{"formula": "C10H19Cl2N5O2", "sg": "P21", "xc": "r²SCAN+rVV10 shifted to the HSE06 gap", "refractive index at 589 nm in a direction 16° from the a axis": 1.63, "n (E ∥ b, λ = 589 nm)": 1.65, "principal refractive index at 589 nm (axis inclined 32° to c)": 1.69}
{"formula": "NaMoO2(AsO4)", "sg": "Pca21", "xc": "r²SCAN shifted to the HSE06 gap", "refractive index along the a axis at 589 nm": 1.93, "n (E ∥ b, λ = 589 nm)": 1.89, "n (E ∥ c, λ = 589 nm)": 2.00}
{"formula": "BiMnIn2S6 (bismuth manganese indium sulfide)", "sg": "P21/m", "xc": "r²SCAN+rVV10 shifted to the HSE06 gap", "refractive index at 589 nm in a direction 20° from the a axis": 2.83, "principal refractive index at 589 nm (axis inclined 38° to c)": 2.96, "refractive index at 589 nm in a direction 18° from the b axis": 3.14}
{"formula": "C9H6N12S4Zn4", "sg": "R3m", "xc": "r²SCAN+rVV10 shifted to the HSE06 gap", "ordinary refractive index at 589 nm": 1.98, "n (E ∥ c, λ = 589 nm)": 1.72}
{"formula": "IrO9Se3", "sg": "Cc", "xc": "r²SCAN+rVV10 shifted to the HSE06 gap", "principal refractive index at 589 nm (axis inclined 12° to c)": 1.91, "n (E ∥ b, λ = 589 nm)": 2.16, "refractive index at 589 nm in a direction 38° from the a axis": 2.92}
{"formula": "HgCs4P2S8", "sg": "P-1", "xc": "r²SCAN+rVV10 shifted to the HSE06 gap", "refractive index at 589 nm in a direction 4° from the b axis": 2.04, "refractive index at 589 nm in a direction 29° from the a axis": 2.07, "principal refractive index at 589 nm (axis inclined 26° to c)": 2.25}
{"formula": "Cs2Rb2ZnBi2 intermetallic", "sg": "R-3m", "xc": "r²SCAN shifted to the HSE06 gap + spin-orbit coupling", "ordinary refractive index at 589 nm": 2.57, "n (E ∥ c, λ = 589 nm)": 3.44}
{"formula": "AgZr(BO3)2", "sg": "C2/c", "xc": "r²SCAN shifted to the HSE06 gap", "principal refractive index at 589 nm (axis inclined 24° to c)": 1.32, "n (E ∥ b, λ = 589 nm)": 2.38, "refractive index at 589 nm in a direction 43° from the a axis": 2.70}
{"formula": "ZnB2F8", "sg": "C2/c", "xc": "r²SCAN+rVV10 shifted to the HSE06 gap", "refractive index along a* (λ = 589 nm)": 1.37, "n (E ∥ c, λ = 589 nm)": 1.39, "n (E ∥ b, λ = 589 nm)": 1.39}
{"formula": "Sr2Rb3SbO6", "sg": "C2/m", "xc": "r²SCAN shifted to the HSE06 gap", "RI (λ = 589 nm, ⊥ ab plane)": 1.80, "refractive index along the a axis at 589 nm": 1.81, "n (E ∥ b, λ = 589 nm)": 1.82}
{"formula": "FrRa2Nb3O10 (francium radium niobium oxide)", "sg": "P4/mmm", "xc": "r²SCAN shifted to the HSE06 gap", "ordinary refractive index at 589 nm": 2.16, "n (E ∥ c, λ = 589 nm)": 2.15}
{"formula": "HfTeS4", "sg": "C2/m", "xc": "r²SCAN+rVV10 shifted to the HSE06 gap", "refractive index at 589 nm nearly normal to the bc plane": 3.22, "n (E ∥ b, λ = 589 nm)": 4.86, "principal refractive index at 589 nm (axis inclined 4° to c)": 5.52}
{"formula": "6H-perovskite Ru2ZnBa3O9", "xc": "r²SCAN shifted to the HSE06 gap", "ordinary refractive index at 589 nm": 2.44, "n (E ∥ c, λ = 589 nm)": 2.71}
{"formula": "CaMn2P2 (calcium manganese phosphide)", "sg": "P-3m1", "xc": "r²SCAN shifted to the HSE06 gap", "ordinary refractive index at 589 nm": 3.99, "n (E ∥ c, λ = 589 nm)": 4.34}
{"formula": "BiIn3S6 (bismuth indium sulfide)", "sg": "P21/m", "xc": "r²SCAN shifted to the HSE06 gap + spin-orbit coupling", "refractive index at 589 nm in a direction 9° from the a axis": 3.42, "refractive index at 589 nm nearly normal to the ab plane": 3.54, "n (E ∥ b, λ = 589 nm)": 3.65}
{"formula": "Y2CSe", "sg": "R3m", "xc": "r²SCAN shifted to the HSE06 gap", "ordinary refractive index at 589 nm": 3.13, "n (E ∥ c, λ = 589 nm)": 3.66}
{"formula": "Ca5Si2N6", "sg": "C2/c", "xc": "r²SCAN shifted to the HSE06 gap", "RI (λ = 589 nm, ⊥ ab plane)": 2.19, "n (E ∥ b, λ = 589 nm)": 2.23, "refractive index along the a axis at 589 nm": 2.25}
{"formula": "CsNaLaF5 (cesium sodium lanthanum fluoride)", "sg": "C2/c", "xc": "r²SCAN shifted to the HSE06 gap", "principal refractive index at 589 nm (axis inclined 11° to c)": 1.40, "n (E ∥ b, λ = 589 nm)": 1.42, "refractive index at 589 nm in a direction 34° from the a axis": 1.42}
{"formula": "C12H12Cl2CuN4O10", "sg": "P-1", "xc": "r²SCAN+rVV10 shifted to the HSE06 gap", "refractive index at 589 nm in a direction 55° from the a axis": 1.51, "refractive index at 589 nm in a direction 22° from the b axis": 1.81, "principal refractive index at 589 nm (axis inclined 28° to c)": 1.82}
{"formula": "Ra2CuPoO6", "sg": "I4/mmm", "xc": "r²SCAN shifted to the HSE06 gap", "ordinary refractive index at 589 nm": 2.70, "n (E ∥ c, λ = 589 nm)": 2.23}
{"formula": "K3VSi2O7", "sg": "Cmcm", "xc": "r²SCAN+U shifted to the HSE06 gap", "refractive index along the a axis at 589 nm": 1.70, "n (E ∥ b, λ = 589 nm)": 1.66, "n (E ∥ c, λ = 589 nm)": 1.67}
{"formula": "Li2FeVP4O14", "sg": "P1", "xc": "r²SCAN+U shifted to the HSE06 gap", "principal refractive index at 589 nm approximately along b*": 1.69, "principal refractive index at 589 nm (axis inclined 20° to c)": 1.72, "refractive index at 589 nm in a direction 21° from the a axis": 1.74}
{"formula": "CsSbP2S7", "sg": "C2", "xc": "r²SCAN+rVV10 shifted to the HSE06 gap", "RI (λ = 589 nm, ⊥ ab plane)": 2.46, "n (E ∥ b, λ = 589 nm)": 2.74, "refractive index along the a axis at 589 nm": 2.81}
{"formula": "K7O2I3", "sg": "Cmmm", "xc": "r²SCAN+rVV10 shifted to the HSE06 gap", "refractive index along the a axis at 589 nm": 1.78, "n (E ∥ b, λ = 589 nm)": 1.81, "n (E ∥ c, λ = 589 nm)": 1.79}
{"formula": "Na3Ac2NpTe6 (sodium actinium neptunium telluride)", "sg": "C2/m", "xc": "r²SCAN+rVV10 shifted to the HSE06 gap", "principal refractive index at 589 nm (axis inclined 34° to c)": 2.59, "refractive index at 589 nm in a direction 44° from the b axis": 2.77, "refractive index at 589 nm in a direction 46° from the b axis": 2.89}
{"formula": "Rb2Sc2USe6", "sg": "C2/m", "xc": "r²SCAN+rVV10 shifted to the HSE06 gap", "RI (λ = 589 nm, ⊥ ab plane)": 2.20, "refractive index at 589 nm in a direction 17° from the b axis": 2.48, "refractive index at 589 nm in a direction 17° from the a axis": 2.49}
{"formula": "C32H36Cl2N4O4Ru", "sg": "P-1", "xc": "r²SCAN+rVV10 shifted to the HSE06 gap", "principal refractive index at 589 nm (axis inclined 36° to c)": 1.73, "refractive index at 589 nm in a direction 36° from the a axis": 2.09, "refractive index at 589 nm in a direction 35° from the b axis": 2.46}
{"formula": "Rb6Te2O9", "sg": "C2/c", "xc": "r²SCAN shifted to the HSE06 gap", "refractive index at 589 nm in a direction 9° from the a axis": 1.67, "refractive index at 589 nm nearly normal to the ab plane": 1.68, "n (E ∥ b, λ = 589 nm)": 1.69}
{"formula": "ZnIBr2", "sg": "P1", "xc": "r²SCAN+rVV10 shifted to the HSE06 gap", "principal refractive index at 589 nm (axis inclined 58° to c)": 1.89, "refractive index at 589 nm in a direction 19° from the a axis": 1.92, "refractive index at 589 nm in a direction 38° from the b axis": 2.74}
{"formula": "Cs3CuTeS9", "sg": "Cmce", "xc": "r²SCAN+rVV10 shifted to the HSE06 gap", "refractive index along the a axis at 589 nm": 2.56, "n (E ∥ b, λ = 589 nm)": 2.32, "n (E ∥ c, λ = 589 nm)": 2.18}
{"formula": "BaCaMoF7 (barium calcium molybdenum fluoride)", "sg": "P21/c", "xc": "r²SCAN+U shifted to the HSE06 gap", "refractive index at 589 nm in a direction 32° from the a axis": 1.58, "n (E ∥ b, λ = 589 nm)": 1.59, "principal refractive index at 589 nm (axis inclined 33° to c)": 1.60}
{"formula": "PbYbBr4 (lead ytterbium bromide)", "sg": "P2/m", "xc": "r²SCAN+rVV10 shifted to the HSE06 gap", "refractive index at 589 nm nearly normal to the bc plane": 1.98, "n (E ∥ b, λ = 589 nm)": 2.15, "principal refractive index at 589 nm (axis inclined 5° to c)": 2.22}